Calculated properties

| formula | system | method | remark | result |
|---|---|---|---|---|
| gas-phase reaction [Bi(OEt)3]2 → 2 Bi(OEt)3 | - | r2SCAN-D4//PBE0-D3(BJ) | not checked against measurements | dissociation enthalpy (T = 298 K) 85.5 kJ mol⁻¹ |
| pristine W(110) | (cyclopentadienyl)tris(dimethylamido)hafnium adsorbed on a full inhibitor layer of butanethiol (bound by BuSH → C4H9* + S* + ½ H2; 2.7 per nm²), less one molecule per cell,, 1.48 nm² slab cell, gas phase at 10 Pa | transition-state theory on optB88-vdW//r2SCAN+rVV10 | not checked against measurements; with estimated vibrations | log10 of the equilibrium site occupancy (fraction of sites) by the intact molecule at 250 °C, neglecting reactions -6.9 |
| clean copper (111) surface | ordered monolayer of the phosphonic acid C10H6F17O3P (R-PO(OH)2 → RPO3* + H2, R = 1H,1H,2H,2H-perfluorodecyl), 1-molecule cell, 3.04 molecules/nm² | r2SCAN+rVV10 on rev-vdW-DF2 geometries | not checked against measurements | monolayer formation energy per molecule from the uncoated substrate and the vapor (negative values favorable) -1.71 eV; work function of the surface without the monolayer 4.94 eV |
| Hf₀.₅Zr₀.₅O₂ (polar orthorhombic Pca2₁) doped with Al on 6.25% of the cation sublattice and charge-balanced by vacancies on 1.56% of O sites | (111) film, -1% biaxial strain, Hf₁₅Zr₁₅Al₂O₆₃ SQS cell, homogeneous polarization switching with polar and spacer layers interchanged | PBEsol | the same calculation in r2SCAN+rVV10 missed its lab check; real films switch at far lower fields | intrinsic coercive field from max. dE/dP along the path, forward switching 7.1 MV/cm; E_c,int from the path's maximum slope, backward direction 5.3 MV/cm |
| monoclinic P21/c Hf₀.₇₅Zr₀.₂₅O₂ with 12.5% cation-site Al doping and 3.12% of O sites vacant for charge compensation | fully relaxed, single Hf₂₁Zr₇Al₄O₆₂ SQS | PBEsol | - | ε_r^S (static, mean) 18.3; lowest principal clamped static permittivity ε^S 15.3; intermediate principal low-frequency dielectric constant at constant strain, ionic plus electronic 18.8; largest principal static ε_r at constant strain 21.0 |
| a-Si₃N₄ surface bearing 4.3 NH₂ groups and 4.3 NH groups per nm² | reaction PhSH → SPh* + H* (by S-H scission, opening one of the surface's Si-N bonds; PhSH = benzenethiol), 1.16 nm² supercell | r2SCAN+rVV10 | not checked against measurements; its edge-sharing tetrahedra may be unusually reactive; one patch of a glass that a learned potential made; the slab has a lower form | reaction energy from the separated reactants to the adsorbed products, with the surface annealed -0.73 eV |
| Si | Sn_Si center, 1 × 10²⁰ neutral defects per cubic centimeter | HSE06 (partly with r2SCAN force constants) + T-matrix and Boltzmann transport | the same calculation in r2SCAN missed its lab check | drop in κ_lat at room temperature 55 %; additional thermal resistivity at room temperature 6.9 m K/kW |
| intermediate in the aqueous cleavage of the Ga-As bond of Ga(OH)2(H2O)-AsH2 (a cluster model of GaAs) by acid hydrolysis with H3O⁺ | 3 further explicit waters, etchant at 1 mol/L, hydrolysis; at this point: with the bond whole and no new group other than water on the metal | ωB97M-V/SMD//B3LYP-D4 | - | Ga(central)–As(leaving) Wiberg index 0.73; IAO atomic charge at the Ga centre 1.22 e; leaving-arsenic IAO charge 0.43 e |
| the reaction RhCp(CO)2(g) + 12 H2O(g) → Rh(s) + 7 CO2(g) + 29/2 H2(g) | - | ωB97M(2) with measured sublimation enthalpies | the same calculation in ωB97M-V missed its lab check | enthalpy of reaction at 298 K 3.31 eV |
| gaseous FeH2(CO) | name: carbonyldihydridoiron | PBE0-D3(BJ)//ωB97X-D3(BJ) | a ground state's spin is unsure | triplet–quintet electronic energy gap, E(triplet) − E(quintet) 0.10 eV |
| In-for-B substitution in a suspended h-BN monolayer | - | r2SCAN+rVV10 | such values missed their lab check | (0/1−) thermodynamic transition level above the valence band edge 2.45 eV; CTL (0/-1) w.r.t. vacuum -3.59 eV |
| bare Mo(110) | surface Mo atom (bonded to 10 Mo, and to Mo of the adsorbate; level with the adsorbate-free surface's top heavy atom) beside reacted Mo(NtBu)2(NMe2)2 (split into C10H24MoN3 (on Mo) and C2H6N (on Mo)), coverage 0.65 per nm² | r2SCAN on r2SCAN+rVV10 geometries | other products may be lower | Q_Bader of Mo (ground state) 0.01 e; net Bader charge of the core-ionized molybdenum atom, core-hole charge included -0.49 e |